formula & symmetry & system & functional & result \\
\hline
Ge$_{9}$Si & R3m & - & PET-OMat-S (machine-learned potential) & frequency of the lowest Γ-point optical mode (negative values denote imaginary frequencies) 45.21 cm⁻¹ \\
Hg$_{2}$SSe & P$\bar{4}$m2 & +1% strain along the [001] axis, no transverse cell relaxation & GGA-PBEsol & frequency of the lowest Γ-point optical mode (negative values denote imaginary frequencies) 20.22 cm⁻¹ \\
MgZnSe$_{2}$ (magnesium zinc selenide) & R$\bar{3}$m & +2% strain along the [0001] axis, no transverse cell relaxation & PET-OMat-S (machine-learned potential) & frequency of the lowest Γ-point optical mode (negative values denote imaginary frequencies) 32.00 cm⁻¹ \\
EuPbTe2 & R-3m & - & PET-OMat-S (machine-learned potential) & frequency of the lowest Γ-point optical mode (negative values denote imaginary frequencies) 45.86 cm⁻¹ \\
CdPbSeTe & R3m & - & GGA-PBE & frequency of the lowest Γ-point optical mode (negative values denote imaginary frequencies) 42.45 cm⁻¹ \\
Heusler TiFe2Sn & Fm-3m & -1.5% biaxial strain in the (001) plane & PET-OMAD-S (machine-learned potential) & frequency of the lowest Γ-point optical mode (negative values denote imaginary frequencies) 223.0 cm⁻¹ \\
titanium orthosilicate (TiSiO$_{4}$) & F$\bar{4}$3m & - & GGA-PBEsol & frequency of the lowest Γ-point optical mode (negative values denote imaginary frequencies) 18.80 cm⁻¹; mean clamped-ion dielectric constant 2.597 \\
Pb2ZrSnO6 & P4mm & - & MACE-MPA-0 (machine-learned potential) & frequency of the lowest Γ-point optical mode (negative values denote imaginary frequencies) -65.44 cm⁻¹ \\
CrTaO4 & Pmn21 & - & PET-OMat-S (machine-learned potential) & frequency of the lowest Γ-point optical mode (negative values denote imaginary frequencies) 60.51 cm⁻¹ \\
intermetallic CuFe$_{2}$Co$_{2}$Ni$_{7}$ & P$\bar{4}$m2 & - & MACE-MPA-0 (machine-learned potential) & frequency of the lowest Γ-point optical mode (negative values denote imaginary frequencies) 109.7 cm⁻¹ \\
PPbSY & P4/mmm & biaxially strained by -1.5% in the (001) plane & MACE-MPA-0 (machine-learned potential) & frequency of the lowest Γ-point optical mode (negative values denote imaginary frequencies) 59.14 cm⁻¹ \\
HfSSe$_{3}$Sn & P3m1 & at a pressure of 3 GPa & PET-OMat-S+D3(BJ) (machine-learned potential) & frequency of the lowest Γ-point optical mode (negative values denote imaginary frequencies) 35.51 cm⁻¹ \\